DFT results

Compound	Theory	Result
Hf(N(CH3)2)4 adsorbed on Si-terminated HfSi(210) (axes b < c < a)	rev-vdW-DF2	ΔE_ZPE,ads 0.12 eV; Bader charge on the adsorbate (net) -0.41 e; work function shift on adsorption at 1 adsorbate per 2.14 nm² -0.73 eV; upper end of the adsorbate's harmonic vibrational spectrum 3058 cm⁻¹
CuCl adsorbed on Al/Cu-terminated η2-CuAl(001) (axes b < c < a)	rev-vdW-DF2	ΔE_ZPE,ads 0.03 eV; Bader charge on the adsorbate (net) -1.02 e; work function shift on adsorption at 1 adsorbate per 1.23 nm² 0.30 eV; upper end of the adsorbate's harmonic vibrational spectrum 288 cm⁻¹
Si/Ti-terminated Ti5Si3(0001) with adsorbed Ti(N(CH3)2)4	rev-vdW-DF2	ΔE_ZPE,ads 0.15 eV; work function shift on adsorption at 1 adsorbate per 1.44 nm² -0.95 eV; upper end of the adsorbate's harmonic vibrational spectrum 3081 cm⁻¹
AlHI2 adsorbed on Al-terminated NiAl(100)	rev-vdW-DF2	ΔE_ZPE,ads 0.01 eV; Bader charge on the adsorbate (net) -1.19 e; work function shift on adsorption at 1 adsorbate per 1.0 nm² 0.25 eV; upper end of the adsorbate's harmonic vibrational spectrum 1848 cm⁻¹